## WReB (Ima2), (100) surface
r2SCAN results
work function Φ: 5.04 eV

## LaSnF (P4/nmm), (101) surface
r2SCAN results
work function Φ: 3.37 eV

## LaMg2Bi2 (P-3m1), (01-12) surface
r²SCAN+rVV10 results
work function Φ: 3.63 eV

## SmNiBC(111) surface (No. 129), NM calculation
r2SCAN results
work function Φ: 3.73 eV

## V4SiC3 (P63/mmc), (10-12) surface
r2SCAN results
work function Φ: 3.89 eV

## Ta₄CN₃(112̄0) surface (No. 187)
r2SCAN results
work function Φ: 4.54 eV

## LaMgSb2 (Pbcm), (010) surface
r²SCAN+rVV10 results
work function Φ: 4.03 eV

## RbTaS₂(0001) surface (No. 194)
r2SCAN results
work function Φ: 2.11 eV

## TiTa₂(202̄1) surface (No. 164)
r²SCAN+rVV10 results
work function Φ: 3.74 eV

## SrOs₂RhIrB₄(100) surface (No. 3)
r2SCAN results
work function Φ: 3.14 eV

## ErHg₂In(211) surface (No. 225)
LDA results
work function Φ: 4.20 eV

## V₂CH(011̄3) surface (No. 164)
r2SCAN results
work function Φ: 3.90 eV

## KBaBiUO₇(001) surface (No. 74)
r2SCAN results
work function Φ: 4.87 eV

## WAlB (Cmcm), (010) surface
PBEsol results
work function Φ: 3.52 eV

## LiLaMg₂(112) surface (No. 129)
r2SCAN results
work function Φ: 3.20 eV

## Ta₆InSb(100) surface (No. 200)
PBEsol results
work function Φ: 4.27 eV